Calculated properties

Q: What does r2SCAN meta-GGA give for an O atom (bonded to 1 Ga and 2 Zn; to 2 Ga and 1 Zn without the defect; 2.74 Å from the defect) at an O vacancy holding one H (charge +1; as H on metal; the missing O was bonded to 1 Ga and 3 Zn; nearest metals Zn at 1.9 Å, Zn at 1.9 Å, Ga at 2.4 Å, Zn at 3.0 Å and Ga at 3.4 Å) in amorphous In-Ga-Zn oxide (In:Ga:Zn = 1:3:2) (remark: such values missed their lab check; a learned potential made the glass)?
A: The C_Q (e²qQ/h) of ¹⁷O is 4.45 MHz and the EFG asymmetry parameter η is 0.11.

Q: What does r2SCAN+rVV10 on rev-vdW-DF2 geometries give for an ordered monolayer of the phosphonic acid C7H9O3P (R-PO(OH)2 → RPO3H* + H*, R = benzyl, H* on a surface anion) on unfunctionalized AlN(10-10) (remark: not checked against measurements; a small difference, which magnifies errors; at one density or more, protons moved, so the layer isn't quite the equation's product; at one density or more, the molecules pull a cation off the surface, and may etch it)?
A: The grafting energy per additional molecule between grafting densities of 3.24 and 4.32 nm⁻² (negative = favourable) is -3.2 eV.

Q: What does r2SCAN meta-GGA give for Si on Hf's site next to Y on Hf's site in HfO2 (space group Pca21) (charge -1, C1 symmetry, local vibrational mode: the highest of 3, mainly a stretch of O-Si) (remark: its lab check passed, but had no case like this)?
A: The harmonic frequency is 841 cm^-1 and the harmonic frequency with the defect's ²⁸Si replaced by ³⁰Si is 838 cm^-1.

Task: estimate the rev-vdW-DF2 result for solid Cr(tBu-amd)2(C4H6N3) (C4H6N3 has SMILES Cc1n[n-]c(C)n1) (2 formula units per primitive cell of the C2/c molecular crystal).
Answer: average length of the Cr–N bonds 2.045 angstrom, smallest intermolecular N–H separation 2.59 angstrom, smallest intermolecular C–H separation 2.77 angstrom and shortest intermolecular H···H distance 2.21 angstrom